First-principles data

With TM, we obtain for InAgAuPd (I-4m2) (-3.6% equibiaxial strain in (100)) a V/N of 16.6 Å^3/atom.

Calculations on Ag2B2STe2Se (C2) with PBEsol (remark: doubtful) yield an average high-frequency dielectric constant of 10.90 and an orientationally averaged refractive index in the long-wavelength limit of 3.302.

Calculations on RuPSe (P2_1/c) (under 12 GPa pressure) with r2SCAN yield a lowest ω_opt(Γ) (< 0 if imaginary) of 142.2 cm^-1.

Calculations on Pb2Ag2LaSr (P-3m1) with r²SCAN+SOC yield a V/N of 28.5 Å^3/atom.

Calculations on dialuminum triselenide (Cc) (+2% (001) biaxial strain, out-of-plane dimension fixed) with HLE16 yield an average high-frequency dielectric constant of 4.622 and an orientationally averaged refractive index in the long-wavelength limit of 2.150.

With HSE06+D3, we obtain for YFCl2 (P63/mmc) a volumetric mass density of 3.425 g/cm³, a mean nearest-neighbor separation of 2.549 Å, a lattice constant a of 3.897 Å, a cell parameter along the c axis of 13.18 Å and an average Cl-site bond length (6 nearest neighbors) of 2.848 Å.

Experimentally, GeO2 (amorphous) has an optical gap of 5.63 eV. Calculations on cristobalite-type germanium(IV) oxide (P4_12_12) with HSE06 yield a computed band gap of 5.50 eV.

With r2SCAN, we obtain for Pd2AgZn (Fm-3m) (at 4 GPa) a lowest ω_opt(Γ) (< 0 if imaginary) of 149.4 cm^-1.

Calculations on PdVSi (P6_3mc) (lattice fixed to that of VCoSi) with PBEsol yield a density of states N(E) averaged over approximately EF ± 0.2 eV of 0.935 states/eV per atom.

With r2SCAN, we obtain for LaSi2NbO8 (I-4m2) a volumetric mass density of 4.854 g/cm³, a mean nearest-neighbor separation of 1.740 Å, a lattice constant a of 6.889 Å, a cell parameter along the c axis of 5.997 Å and an average La-site bond length (8 nearest neighbors) of 2.394 Å.

Calculations on MgCdHgZnS4 (Pm) with r2SCAN (remark: without LO-TO splitting) yield a highest phonon wavenumber at q = 0 (without LO–TO splitting) of 352 cm^-1.

Calculations on MgCs2IBr3 (Immm) with vdW-DF-C09 yield a reciprocal of the direction-averaged inverse hole effective mass of 0.991 m_0 and a mixing energy relative to Cs2MgBr4 and Cs2MgI4 in the I4/mmm structure of 35.32 meV per atom.

Calculations on BiIn4Sb3 (P-43m) (+1.6% [001] uniaxial strain) with r2SCAN yield an energy relative to the unstrained structure of 0.983 meV per atom and a longitudinal stress in uniaxial tension (+) or compression (−) of 0.592 GPa.

Calculations on RbBrF2 (P6_3/mmc) with HSE06 yield a computed minimum direct band gap of 4.620 eV.

With Hartree-Fock, we obtain for hafnium monosulfide (I4_1md) a V/N of 18.4 Å^3/atom.

Calculations on CuCsSe (Cmcm) with AM05 (remark: doubtful: it relaxed to a cell whose proportions differ from the given one's by over 8%) yield an electron effective mass of 0.45 m_0.